First-principles data

DFT (r2SCAN) predicts that ordered NaIn₂I₁.₅Cl₁.₅ in C2 (remark: doubtful: the cell and its end members may not have kept one structure) has an excess enthalpy over a mechanical mixture of Immm NaIn₂I₃ and Immm NaIn₂Cl₃ of -11.90 meV atom⁻¹. WC predicts that Na2In4ICl5 in C2/m (remark: doubtful: it includes the strain energy of another functional's geometry) has an excess enthalpy over a mechanical mixture of Immm NaIn₂I₃ and Immm NaIn₂Cl₃ of 1.976 meV atom⁻¹.